Task: estimate the DFT-PBEsol result for ordered Ba0.5Sr0.5Pd2Bi2 [C2/m].
Answer: density of electronic states g(E) within roughly 0.2 eV on either side of the Fermi level 0.518 states/eV per atom